r2SCAN run on Cd2Pd11Ba4 [C2/m] finished: calculated density = 8.70 g/cm^3, cohesive energy E_c = 3.74 eV per atom, D(E_F) = 0.359 per eV per atom
r2SCAN run on CuPtCo2 [R-3m] finished: calculated density = 12.83 g/cm^3, energy above the convex hull of competing phases = 14 meV atom⁻¹, cohesive energy E_c = 4.87 eV per atom, D(E_F) = 0.47 per eV per atom
r2SCAN+rVV10 run on PbInF7 [P21] finished: electron effective mass = 0.48 mₑ
r2SCAN run on CdGa2O4 [Pnma] finished: calculated density = 7.33 g/cm^3, energy above the convex hull of competing phases = 38 meV atom⁻¹, cohesive energy E_c = 4.41 eV per atom; vs experiment: CdGa2O4 (spinel, Fd-3m): density = 6.62 g/cm³ (X-ray density)
r2SCAN+rVV10 run on Na2CO3 [C2/m], (001) surface finished: E_vac − E_VBM = 4.0 eV
r2SCAN run on Al3InPd4 [P2_1] finished: magnetic moment per atom = 0.0 Bohr magnetons per atom
r2SCAN run on AcTlGe [Imma] finished: V/N = 30 Å³ per atom
r2SCAN+rVV10 run on RbCaSb [P4/nmm] finished: magnetic moment per atom = 0.0 Bohr magnetons per atom
PBEsol run on Si-terminated 3C-SiC(111) covered with 1/3 ML each of H, OLi and SiH3 at −2.5% strain finished: grafting reaction energy = -0.611 eV per site
r2SCAN run on Y2SrO4 [Fd-3m] finished: self-trapped hole (STH) binding energy = 0.40 eV, separation between the STH level and the top of the valence band = 1.38 eV
r2SCAN run on Ac2AsTe [R-3m] finished: calculated band gap = 0.0 eV
r2SCAN run on AuO2 [P42/mnm], (101) surface finished: work function φ = 7.4 eV